Crystal, Space group, System, Functional, Remark, Result
Al2CoS4, "I41/amd, no. 141", "mercury-on-aluminum substitution (Hg_Al), 1 out of 8", DFT (r2SCAN), "not the ground state; doubtful: the moment doesn't fit the electron count, so bands are partly filled on this k-mesh", calculated gap between filled and empty levels 0.000 eV; calculated widest gap near the Fermi level 0.238 eV
GaIn2AsSb2, "P-4m2, no. 115", -, hybrid DFT (HSE06), -, calculated gap between filled and empty levels 0.190 eV
InAl5P3Sb3, P3m1, "neutral P vacancy (site 1 of 3), 48-atom cell", hybrid DFT (HSE06), -, calculated gap between filled and empty levels 0.000 eV
ordered Cd0.75Hg0.25Se0.25Te0.75, "P1, no. 1", "arsenic-on-tellurium substitution (As_Te) (site 1 of 3), 1 out of 12", DFT-PBEsol, -, calculated gap between filled and empty levels 0.000 eV
Ru2SrO6, "P-31m, no. 162", -, M08-HX, -, calculated gap between filled and empty levels 2.477 eV
PdSe2 (palladium diselenide), "P21/c, no. 14", "tellurium-on-selenium substitution (Te_Se), x_Te = 12.5%", rev-vdW-DF2, -, calculated gap between filled and empty levels 0.180 eV
ordered GaP0.125As0.875, "R3, no. 146", "germanium-on-arsenic substitution (Ge_As) (site 1 of 3), 1 out of 14", DFT (r2SCAN), -, calculated gap between filled and empty levels 0.000 eV
Ga6N4PAs, "P3m1, no. 156", "neutral vacant gallium site (Va_Ga) (site 1 of 6), 36-atom supercell", PBEsol+D3(BJ), "doubtful: the moment doesn't fit the electron count, so bands are partly filled on this k-mesh", calculated gap between filled and empty levels 0.000 eV
Al5SiAs2Sb4, "P1, no. 1", near configuration, DFT-PBEsol, -, calculated gap between filled and empty levels 0.000 eV
Sn3ZrS7Se, "P1, no. 1", -, rVV10, -, calculated gap between filled and empty levels 0.042 eV
beta-strontium orthosilicate, -, "palladium-on-silicon substitution (Pd_Si), 1 out of 4", DFT-PBEsol, -, calculated gap between filled and empty levels 0.656 eV
stannite copper cadmium tin selenide, -, "arsenic-on-selenium substitution (As_Se), 1 out of 16", rev-vdW-DF2, -, calculated gap between filled and empty levels 0.000 eV
Bi2O2Te (bismuth oxytelluride), "I4/mmm, no. 139", "magnesium-on-bismuth substitution (Mg_Bi), 1 out of 10", DFT-PBEsol, -, calculated gap between filled and empty levels 0.000 eV
TaCsP2O8, "C2/m, no. 12", "neutral vacant cesium site (Va_Cs), 48-atom supercell", DD-RSH-CAM, -, calculated gap between filled and empty levels 0.000 eV; largest spin moment on one atom 0.176 μB
Hg3SSe2, "Cm, no. 8", "zinc-on-mercury substitution (Zn_Hg) (next to 1 S and 3 Se), 1 out of 18", DFT (LDA), -, calculated gap between filled and empty levels 0.000 eV
AlCrLa3S7, "P63, no. 173", "neutral vacant sulfur site (Va_S) (site 2 of 3), 24-atom supercell", r²SCANh, -, calculated gap between filled and empty levels 0.789 eV; net spin moment of the cell 8 μB; largest spin moment on one atom 3.930 μB
Ga5AlP2Sb4, P3m1, "In substituting for Al, 1 in 4", r²SCAN+rVV10, -, calculated gap between filled and empty levels 0.000 eV
GaIn2Se3, "C2/m, no. 12", "neutral vacant indium site (Va_In) (next to 1 In and 3 Se), 36-atom supercell", HSE03, -, calculated gap between filled and empty levels 0.686 eV; net spin moment of the cell 1 μB; largest spin moment on one atom 0.437 μB
PtCuSr3O6, "C2/c, no. 15", "indium-on-platinum substitution (In_Pt), 1 out of 4", hybrid DFT (HSE06), not the ground state, calculated gap between filled and empty levels 0.251 eV; net spin moment of the cell 3 μB; largest spin moment on one atom 0.677 μB
CoYF5, "C2/c, no. 15", "oxygen-on-fluorine substitution (O_F) (2-fold site), 1 out of 20", HSE12s, -, calculated gap between filled and empty levels 4.044 eV; net spin moment of the cell 13 μB; largest spin moment on one atom 3.065 μB
FeCl4, Cmmm, -, r²SCAN+rVV10, -, calculated gap between filled and empty levels 0.000 eV
CrMo2VO6, "R3, no. 146", "tungsten-on-chromium substitution (W_Cr), 1 out of 4", hybrid DFT (HSE06), "doubtful: the moment doesn't fit the electron count, so bands are partly filled on this k-mesh", calculated gap between filled and empty levels 0.000 eV; net spin moment of the cell 2.25 μB; largest spin moment on one atom 2.532 μB
ordered Si0.5Ge0.375Sn0.125, "Pmm2, no. 25", "neutral vacant germanium site (Va_Ge) (site 1 of 2), 32-atom supercell", mBJ, -, calculated gap between filled and empty levels 0.000 eV
tetragonal strontium titanate, "I4/mcm, no. 140", "vanadium-on-strontium substitution, 1 out of 8", SCAN0, -, calculated gap between filled and empty levels 2.517 eV; net spin moment of the cell 3 μB
ordered InP0.375As0.25Sb0.375, "Cm, no. 8", "neutral vacant indium site (Va_In) (site 3 of 8), 48-atom supercell", r²SCANh, -, calculated gap between filled and empty levels 0.000 eV; largest spin moment on one atom 0.121 μB
B4PAsSb2, "I-42m, no. 121", "neutral vacant boron site (Va_B), 32-atom supercell", DFT-PBEsol, -, calculated gap between filled and empty levels 0.000 eV
AgYOSe, "R-3m, no. 166", "phosphorus-on-selenium substitution (P_Se), 1 out of 8", hybrid DFT (HSE06), -, calculated gap between filled and empty levels 0.000 eV
ordered HfSe1.25Te0.75, "Pm, no. 6", "neutral hydrogen interstitial (H_i), 24-atom supercell", vdW-DF3-opt1, -, calculated gap between filled and empty levels 0.000 eV
Sn3Pb4Se2Te5, "Cm, no. 8", "neutral vacant tellurium site (Va_Te) (site 5 of 5), 42-atom supercell", DFT-PBEsol, -, calculated gap between filled and empty levels 0.054 eV
Al7PAs6, "R3m, no. 160", "neutral vacant arsenic site (Va_As) (site 6 of 6), 42-atom supercell", HSE03, -, calculated gap between filled and empty levels 0.000 eV; net spin moment of the cell 1 μB; largest spin moment on one atom 0.072 μB
TaSe2 (tantalum diselenide), -, "antimony-on-tantalum substitution (Sb_Ta) in a sheet, 1 out of 12", hybrid DFT (HSE06), -, calculated gap between filled and empty levels 0.000 eV
La2BiSbTe2, P-4m2, "W substituting for Bi, 1 in 4", hybrid DFT (HSE06), "doubtful: the moment doesn't fit the electron count, so bands are partly filled on this k-mesh", calculated gap between filled and empty levels 0.000 eV; net spin moment of the cell 4.503 μB; largest spin moment on one atom 2.953 μB